DFT results

1. InGaZnO4 (amorphous, quench rate = 3 K/ps), O atom (bonded to 1 In and 2 Zn at 1.89 to 2.09 Å), defect-free, quenched sample 1: DFT (r2SCAN) (remark: such values missed their lab check; a learned potential made the glass) quadrupole coupling C_Q of ¹⁷O 3.49 MHz, field-gradient asymmetry η 0.31